Simulation summary

* Si, C–Cl defect pair (C_{Si}–Cl_{i}), charge-state-specific ground-state geometry: DD-r²SCAN relaxation volume ΔV_rel of the +1 charge state, Fermi energy at the valence band edge -3.7 Å^3, charge-state +1 relaxation volume, Fermi level pinned to the conduction band edge -6.4 Å^3, (dE_f/dε_∥)_min over orientations, (001) biaxial strain, tension positive, q = +1, E_F = E_VBM 10 meV/%, (dE_f/dε_∥)_max over orientations, (001) biaxial strain, tension positive, q = +1, E_F = E_VBM 42 meV/%, dE_f/dε for uniaxial stress ∥ [110] (ε > 0 in tension, q = +1, E_F = E_VBM, min. over orientations) -77 meV/%, maximum strain derivative of the defect formation energy over orientations, uniaxial tension along [110], charge state +1, Fermi level at the VBM 101 meV/%
* 180° domain wall on (100) in ferroelectric orthorhombic Pca2_1 HfO2 with Gd substituted for Hf at the wall, defect of charge -1 at (0.5, 0, 0.5) in paraelectric parent coordinates, one per 51 Å² of wall, tetragonal pattern unreversed, polar layers unshifted, oxygen staying within its cation tetrahedron as the wall advances: r²SCAN on r²SCAN+rVV10 geometries (remark: not checked against measurements; the fixed cell favours places midway through a step; depends on the cell's width; uncorrected for its images' field, which can attract the wall) E_a for the wall step through the defect, easier direction 0.166 eV, harder-direction activation barrier for a domain-wall step across the defect 0.169 eV, overall DW propagation barrier across the defect site (easier direction) 0.377 eV, overall migration barrier of the domain wall past the defect in the harder direction 0.381 eV
* bare W(110), Cl atom (in Cl2MoO; bonded to Mo, and to 2 W of the surface) of the adsorbed product of the step MoO2Cl2 → MoOCl2* + O*, coverage 0.88 per nm²: r²SCAN on r²SCAN+rVV10 geometries (remark: the product may have lower forms) ground-state Bader charge of Cl -0.62 e, Cl Bader charge (core-hole state, incl. hole charge) -0.10 e, Bader electrons gained by the adsorbate upon core-hole creation (overestimates the charge transfer) 0.63
* missing oxygen atom in amorphous In-Ga oxide with an In-to-Ga atomic ratio of 1:2, realization no. 3 of the 180-atom cell: r²SCAN + transition-state theory (remark: a learned potential made the glass; not checked against measurements) log10 defect diffusivity (cm²/s), 100 °C, E_F at conduction band minimum, trapping at q = 0 -14.8, log10 defect diffusivity (cm²/s), 200 °C, E_F at conduction band minimum, trapping at q = 0 -11.8, log10 defect diffusivity (cm²/s), 300 °C, E_F at conduction band minimum, trapping at q = 0 -9.9, log10 defect diffusivity (cm²/s), 400 °C, E_F at conduction band minimum, trapping at q = 0 -8.6